Calculated properties

Sr7CrTa4V4O24 (space group No. 1)
functional: r2SCAN+U
ΔE_f: -3.12 eV atom⁻¹

Lu5MgHf2N8 (space group No. 12)
functional: OFR2
ΔE_f: -1.89 eV atom⁻¹

LiNbO3-type FeGaO3 (space group R3c)
functional: r2SCAN+U
ΔE_f: -1.91 eV atom⁻¹

Li2MoN2 (space group P63/mmc)
functional: r2SCANh
ΔE_f: -0.79 eV atom⁻¹

SnGe2 (space group No. 74)
functional: DFT-r2SCAN
ΔE_f: 0.07 eV atom⁻¹

L21 Ru2HfSn
functional: r2SCANh
ΔE_f: -0.81 eV atom⁻¹

ScHf3P2S4 (space group No. 166)
functional: r2SCAN+rVV10
ΔE_f: -1.70 eV atom⁻¹

Y4As2Se3 (space group No. 12)
functional: DFT-r2SCAN
ΔE_f: -1.96 eV atom⁻¹

Ti3VC4 (space group No. 221)
functional: DFT-r2SCAN
ΔE_f: -0.86 eV atom⁻¹

SrLa7GaAl7O24 (space group No. 146)
functional: DFT-r2SCAN
ΔE_f: -3.45 eV atom⁻¹

Ho2MgZrO6 (space group No. 14)
functional: DFT-HSE06
ΔE_f: -3.47 eV atom⁻¹

Cs2GaAlTe4 (space group No. 15)
functional: r2SCAN+rVV10
ΔE_f: -0.95 eV atom⁻¹